compound, symmetry, case, method, remark, result
ZrO2, Pca21, "interstitial Si, in the growth that favours it most, with chemical potentials relative to the elements of -0.07 eV for Si", r2SCAN with HSE06 band edges, a lower state may be missing; the guest may have taken a host atom's site; not checked against measurements, formation energy with Fermi level at valence band top (charge -4) 25.05 eV
ordered GeSe0.25S0.75, P-1, "Rh at the Ge position (RhGe), an ordered alloy, on the 2i site with 2 S + 1 Se neighbours at a mean 2.48 Å, in the growth that favours it most, with chemical potentials relative to the elements of -1.61 eV for Rh and 0 eV for Ge", r2SCAN+rVV10 with HSE06 band edges, a lower state may be missing; not checked against measurements, formation energy with Fermi level at valence band top (charge +1) 1.62 eV; formation energy with Fermi level at valence band top (charge 0) 2.02 eV; formation energy with Fermi level at valence band top (charge -1) 2.78 eV; formation energy with Fermi level at valence band top (charge -3) 5.05 eV; formation energy with Fermi level in mid gap 1.97 eV
ordered Mg0.5Zn0.5Se, P-4m2, "Be at the Mg position (BeMg), an ordered alloy, in the growth that favours it most, with chemical potentials relative to the elements of -1.81 eV for Be and -2.88 eV for Mg", r2SCAN+rVV10 with HSE06 band edges, not checked against measurements, formation energy with Fermi level at valence band top (charge +2) 0.49 eV; formation energy with Fermi level at valence band top (charge 0) 0.17 eV; formation energy with Fermi level in mid gap 0.17 eV
tetragonal BaTiO3, P4mm, "Pd at the Ba position (PdBa), in the growth that favours it most, with chemical potentials relative to the elements of -0.08 eV for Pd and -5.78 eV for Ba", r2SCAN with HSE06 band edges, the perfect host is probably unstable at 0 K; not checked against measurements, formation energy with Fermi level at valence band top (charge +2) -0.35 eV; formation energy with Fermi level at valence band top (charge +1) 0.49 eV; formation energy with Fermi level at valence band top (charge 0) 1.60 eV; formation energy with Fermi level at valence band top (charge -1) 4.29 eV; formation energy with Fermi level at valence band top (charge -2) 7.12 eV; formation energy with Fermi level in mid gap 1.60 eV
ordered In0.25Al0.75As, P-43m, "C interstitial (C_i), an ordered alloy, in the growth that favours it most, with chemical potentials relative to the elements of 0 eV for C", r2SCAN with HSE06 band edges, a lower state may be missing; the defect may not keep this charge in a larger cell; not checked against measurements, formation energy with Fermi level at valence band top (charge +3) 4.42 eV
rhombohedral Bi2Te3, R-3m, "interstitial Fe, in the growth that favours it most, with chemical potentials relative to the elements of 0 eV for Fe", r2SCAN+rVV10 with HSE06 band edges, a lower state may be missing; not checked against measurements, formation energy with Fermi level at valence band top (charge +3) 0.09 eV; formation energy with Fermi level at valence band top (charge +2) 0.28 eV; formation energy with Fermi level at valence band top (charge +1) 0.84 eV; formation energy with Fermi level in mid gap 1.13 eV
ordered Hf0.5Zr0.5O2, P-1, "Pd at the Zr position (PdZr), an ordered alloy, in the growth that favours it most, with chemical potentials relative to the elements of -0.08 eV for Pd and -9.04 eV for Zr", r2SCAN with HSE06 band edges, not checked against measurements, formation energy with Fermi level at valence band top (charge 0) 2.06 eV; formation energy with Fermi level at valence band top (charge -1) 4.52 eV; formation energy with Fermi level at valence band top (charge -2) 7.05 eV; formation energy with Fermi level at valence band top (charge -3) 11.35 eV; formation energy with Fermi level in mid gap 1.67 eV
Al7BN8, Cm, "Ca at the Al position (CaAl), an ordered alloy, on the 4b site with 4 N neighbours at a mean 1.90 Å, in the growth that favours it most, with chemical potentials relative to the elements of -1.53 eV for Ca and -2.23 eV for Al", r2SCAN with HSE06 band edges, the host itself is unstable; the chemical potentials are unsure; not converged with the cell's size; not checked against measurements, formation energy with Fermi level at valence band top (charge +2) 1.08 eV
orthorhombic SrBi2Ta2O9, Cmc21, "As at the O position (AsO), on the 8b site with 1 Ta neighbours at a mean 1.89 Å, in the growth that favours it most, with chemical potentials relative to the elements of -0.01 eV for As and -2.22 eV for O", r2SCAN with HSE06 band edges, an unsure finite-size correction; not checked against measurements, formation energy with Fermi level at valence band top (charge +7) -15.20 eV; formation energy with Fermi level in mid gap -2.02 eV
luzonite Ga3AlAs4, P-43m, "Ti on Ga's site, an ordered alloy, in the growth that favours it most, with chemical potentials relative to the elements of -2.13 eV for Ti and -0.9 eV for Ga", r2SCAN with HSE06 band edges, not checked against measurements, formation energy with Fermi level at valence band top (charge +1) 1.02 eV; formation energy with Fermi level at valence band top (charge 0) 1.66 eV; formation energy with Fermi level at valence band top (charge -1) 3.02 eV; formation energy with Fermi level in mid gap 1.66 eV
zinc-blende BP, F-43m, "Ca at the B position (CaB), with the pure elements as reservoirs", HSE06 hybrid DFT, not converged with the cell's size; not checked against measurements, formation energy with Fermi level at valence band top (charge +1) 5.08 eV
ordered Ga0.5Al0.5Sb, P-4m2, "Mn at the Ga position (MnGa), an ordered alloy, in the growth that favours it most, with chemical potentials relative to the elements of -0.43 eV for Mn and -0.24 eV for Ga", r2SCAN+rVV10 with HSE06 band edges, not checked against measurements, formation energy with Fermi level at valence band top (charge 0) 1.20 eV; formation energy with Fermi level at valence band top (charge -1) 1.29 eV; formation energy with Fermi level in mid gap 0.74 eV
BiSbTe3, P2/m, "N at the Te position (NTe), an ordered alloy, on the 2n site with 1 Sb + 2 Bi neighbours at a mean 3.04 Å, in the growth that favours it most, with chemical potentials relative to the elements of -1.03 eV for N and -0.22 eV for Te", r2SCAN+rVV10 with HSE06 band edges + a hydrogenic model with r2SCAN's band mass, an unsure finite-size correction; not checked against measurements, formation energy with Fermi level at valence band top (charge 0) 3.42 eV
ordered AlSb0.75As0.25, P-43m, "Te at the Sb position (TeSb), an ordered alloy, in the growth that favours it most, with chemical potentials relative to the elements of -0.88 eV for Te and -0.48 eV for Sb", r2SCAN+rVV10 with HSE06 band edges + a hydrogenic model with r2SCAN's band mass, not checked against measurements, formation energy with Fermi level at valence band top (charge 0) 0.81 eV
bixbyite Sc2O3, -, "Ar interstitial (Ar_i), in the growth that favours it most, with chemical potentials relative to the elements of 0 eV for Ar", r2SCAN with HSE06 band edges, a lower state may be missing; not checked against measurements, formation energy with Fermi level at valence band top (charge +1) 4.62 eV; formation energy with Fermi level at valence band top (charge 0) 5.69 eV; formation energy with Fermi level at valence band top (charge -1) 10.71 eV; formation energy with Fermi level in mid gap 5.69 eV
ordered Mg0.75Cd0.25Te, P-43m, "Mo at the Mg position (MoMg), an ordered alloy, in the growth that favours it most, with chemical potentials relative to the elements of -0.03 eV for Mo and -1.56 eV for Mg", r2SCAN+rVV10 with HSE06 band edges, not checked against measurements, formation energy with Fermi level at valence band top (charge +2) 0.62 eV; formation energy with Fermi level at valence band top (charge +1) 1.37 eV; formation energy with Fermi level at valence band top (charge 0) 3.36 eV; formation energy with Fermi level at valence band top (charge -1) 4.96 eV; formation energy with Fermi level in mid gap 2.75 eV
ordered Ga0.75Al0.25P, P-43m, "Si at the Al position (SiAl), an ordered alloy, in the growth that favours it most, with chemical potentials relative to the elements of 0 eV for Si and -1.13 eV for Al", r2SCAN with HSE06 band edges, not checked against measurements, formation energy with Fermi level at valence band top (charge +1) -1.03 eV; formation energy with Fermi level at valence band top (charge -1) 3.93 eV; formation energy with Fermi level in mid gap 0.12 eV
Si2CN4, Aea2, "Ir at the Si position (IrSi), with chemical potentials relative to the elements of 0 eV for Ir and -2.98 eV for Si", r2SCAN with HSE06 band edges, the host itself is unstable; the chemical potentials are unsure; not checked against measurements, formation energy with Fermi level at valence band top (charge +2) 2.68 eV; formation energy with Fermi level at valence band top (charge +1) 2.88 eV; formation energy with Fermi level at valence band top (charge 0) 4.42 eV; formation energy with Fermi level at valence band top (charge -1) 7.16 eV; formation energy with Fermi level at valence band top (charge -2) 11.34 eV; formation energy with Fermi level in mid gap 4.27 eV
ordered Mg0.5Zn0.5O, Pmc21, "In at the Mg position (InMg), an ordered alloy, in the growth that favours it most, with chemical potentials relative to the elements of -0.02 eV for In and -2.87 eV for Mg", r2SCAN with HSE06 band edges, the host itself is unstable; the chemical potentials are unsure; not checked against measurements, formation energy with Fermi level at valence band top (charge +1) -2.75 eV; formation energy with Fermi level at valence band top (charge -1) 5.19 eV; formation energy with Fermi level in mid gap -0.82 eV
alpha-TeO2, -, "Er on Te's site, in the growth that favours it most, with chemical potentials relative to the elements of -8.85 eV for Er and -0.97 eV for Te", r2SCAN with HSE06 band edges, not converged with the cell's size; the guest's 4f shell is frozen; not checked against measurements, formation energy with Fermi level at valence band top (charge +2) 0.30 eV; formation energy with Fermi level at valence band top (charge +1) 1.16 eV; formation energy with Fermi level at valence band top (charge -1) 3.12 eV; formation energy with Fermi level in mid gap 1.04 eV
rhombohedral LaAlO3, R-3c, "C interstitial (C_i), in the growth that favours it most, with chemical potentials relative to the elements of 0 eV for C", r2SCAN with HSE06 band edges, a lower state may be missing; not checked against measurements, formation energy with Fermi level at valence band top (charge +3) -0.92 eV; formation energy with Fermi level at valence band top (charge +2) 1.53 eV; formation energy with Fermi level at valence band top (charge +1) 4.49 eV; formation energy with Fermi level at valence band top (charge 0) 7.45 eV; formation energy with Fermi level at valence band top (charge -1) 11.11 eV; formation energy with Fermi level at valence band top (charge -2) 15.19 eV
1T-HfS2, P-3m1, "Ni on Hf's site, in the growth that favours it most, with chemical potentials relative to the elements of -0.71 eV for Ni and -4.71 eV for Hf", r2SCAN+rVV10 with HSE06 band edges, not checked against measurements, formation energy with Fermi level at valence band top (charge +2) 2.00 eV; formation energy with Fermi level at valence band top (charge +1) 2.15 eV; formation energy with Fermi level at valence band top (charge 0) 1.68 eV; formation energy with Fermi level at valence band top (charge -1) 2.47 eV; formation energy with Fermi level at valence band top (charge -2) 3.40 eV; formation energy with Fermi level in mid gap 1.54 eV